Task: estimate the HSE06+D3 result for Zn$_8$Te$_3$Se$_5$ in Cm.
Answer: directionally averaged hole effective mass (harmonic mean) 0.379 m0 and alloy formation enthalpy from the R-3m parent compounds ZnTe and ZnSe 9.738 meV per atom

Task: estimate the PBEsol result for Mg2HgZnS4 in P3m1.
Answer: directionally averaged hole effective mass (harmonic mean) 0.419 m0, Voigt–Reuss–Hill shear modulus 19.40 GPa, modulus of elasticity (Hill average) 52.69 GPa, C$_{11}$ 87.69 GPa and C$_{12}$ 49.94 GPa

Task: estimate the AK13 result for Ca$_4$BaTe$_2$Se$_3$ in Cm.
Answer: directionally averaged hole effective mass (harmonic mean) 0.624 m0

Q: What does AM05 give for PdBaSeS in P2$_1$/m (remark: doubtful: the gap is so narrow that the bands may be inverted)?
A: The directionally averaged hole effective mass (harmonic mean) is 1.406 m0.

Q: What does WC give for Mg2HfGeO6 in R3 (remark: doubtful)?
A: The directionally averaged hole effective mass (harmonic mean) is 1.633 m0.

Q: What does PBEsol+D3(BJ) give for Ca$_2$RbCsAs$_2$ in P4mm?
A: The directionally averaged hole effective mass (harmonic mean) is 0.733 m0.

Task: estimate the r²SCAN result for NiMg$_2$S$_4$ in Cmmm (remark: doubtful).
Answer: directionally averaged hole effective mass (harmonic mean) 1.200 m0

Q: What does PBEsol give for AgSc$_5$Se$_8$ in F-43m?
A: The directionally averaged hole effective mass (harmonic mean) is 0.609 m0.

Q: What does rVV10 give for a two-dimensional (2D) nanosheet of HgNO$_3$I in Pnma (1L nanosheet) (remark: doubtful)?
A: The directionally averaged hole effective mass (harmonic mean) is 2.290 m0.

Q: What does r²SCAN+rVV10 give for NaK$_4$At$_5$ in R-3m?
A: The directionally averaged hole effective mass (harmonic mean) is 0.896 m0.

Q: What does LDA give for Pb3S2Br2 in C2/m?
A: The directionally averaged hole effective mass (harmonic mean) is 0.356 m0.

Q: What does LAK give for Hg$_2$MgS$_3$ in Cmc2$_1$?
A: The directionally averaged hole effective mass (harmonic mean) is 0.454 m0.